Computed values

When the (110) surface of FrInO2 (I-42d) (20.2 Å film) is calculated with DFT-r2SCAN, the IP is 4.6 eV.
When a neutral Cu vacancy in Ti6CuZn (P4/mmm) (32-atom cell, from the pure elements) is calculated with PET-OMAD-S (machine-learned potential), the energy of formation is 2.0 eV.
We ran r²SCAN+D3(BJ)-ATM on a neutral phosphorus monovacancy (VP) (site 5 of 7) in ordered Ga0.875Al0.125P0.875As0.125 (Cm) (relative to the pure elements, supercell of 32 atoms) and found that its energy of formation is 3.7 eV.
We ran DFT-HSE06 on the ordered Cd0.2Hg0.8S0.2Te0.8(0 1 0) surface (Imm2) (11.3 Å thick film) and found that its calculated Eg is 1.2 eV.